[PBEsol] TiCo2Al in P4/mmm, -2.4% uniaxial strain along [001]: DOS within ~0.2 eV of EF = 0.626 states/eV per atom, mean Fermi speed = 3.160 10⁵ m/s, E_strain = 6.241 meV atom⁻¹, axial stress under uniaxial loading (tensile positive) = -7.016 GPa
[SevenNet-0 (machine-learned potential)] ordered AgTa0.5Nb0.5O3 in R3: bulk modulus B0 = 124 GPa